DFT results

According to AMSET without the carriers' screening of phonons (r²SCAN's bands fitted to HSE06's, with spin-orbit coupling), BiTe$_{4}$I (#156) (temperature: 600, bands: hse06, carriers: holes, doping: 19) has an AMSET-calculated hole mobility μ$_{h}$ at 600 K of 5 cm2/V·s, a second-best-axis μ$_{p}$ at 600 K computed with AMSET of 6 cm2/V·s, a POP share of the total hole scattering rate at 600 K (pure crystal) of 87 %, a 1/τ$_{POP}$ (holes, pure crystal, 600 K) of 291.9 per ps, an AMSET-calculated mobility at 600 K for a hole concentration of 10¹⁹ cm⁻³ of 4 cm2/V·s and a p-type conductivity at p = 10¹⁹ cm⁻³ and 600 K (AMSET) of 9 S/cm.